[optB88-vdW//rev-vdW-DF2] dissociation of adsorbed BO into adsorbed B and O on Ir(111) (remark: the same calculation in rev-vdW-DF2 missed its lab check): activation energy from the adsorbed reactant = 2.29 eV
[RPBE//rev-vdW-DF2] Mo(NH₂)I* → Mo(NH₂)* + I* on the Mo/N-terminated β-Mo₂N(001) surface (remark: the program warned about an electronic state): activation energy from the adsorbed reactant = 0.41 eV
[rev-vdW-DF2] the reaction CNC(CH3)NC* → CNC(CH2)NC* + H* on Ru(0001) (remark: this method missed its lab check): activation energy from the adsorbed reactant = 0.83 eV
[r²SCAN+rVV10//rev-vdW-DF2] cyclo[C(CH)CHCHCHCH]* → cyclo[C(C)CHCHCHCH]* + H* on Rh(111) (remark: the same calculation in rev-vdW-DF2 missed its lab check; the slab's lower magnetic state isn't used): activation energy from the adsorbed reactant = 0.51 eV
[optB88-vdW//rev-vdW-DF2] scission of surface-bound CHCC into surface-bound CH and C2 on the Al/Co termination of CoAl(110) (remark: the same calculation in rev-vdW-DF2 missed its lab check; the barrier may be too low, as DFT didn't follow the whole path): activation energy from the adsorbed reactant = 0.81 eV
[r²SCAN+rVV10//rev-vdW-DF2] the reaction SiCl3F* → SiCl2F* + Cl* on Si-terminated MnP-type RhSi(011) (axes b < a < c) (remark: the same calculation in rev-vdW-DF2 missed its lab check; further bonds break past the saddle): activation energy from the adsorbed reactant = 0.87 eV, TS energy vs. gas-phase reactant = 0.38 eV
[rev-vdW-DF2] cleavage of iodine from surface-bound AlClI, with AlCl and I both staying adsorbed, on Al₃Ta(110) terminated by aluminum (remark: this method missed its lab check): activation energy from the adsorbed reactant = 0.57 eV
[r²SCAN+rVV10//rev-vdW-DF2] splitting of surface-bound C₂H₂ into 2 surface-bound CH fragments on silicon-terminated NiSi₂(111) (remark: the same calculation in rev-vdW-DF2 missed its lab check; a much lower path may exist): activation energy from the adsorbed reactant = 2.37 eV, TS energy vs. gas-phase reactant = 0.25 eV